Q: What does HSE06-D3(BJ) on r2SCAN+rVV10 geometries give for one H2 molecule on free-standing monolayer 1H-MoSe2 with O in place of one Se of the upper face (upper-face physisorption minimum)?
A: The computed E<sub>g</sub> at Γ (81-atom periodic sheet) is 1.89 eV.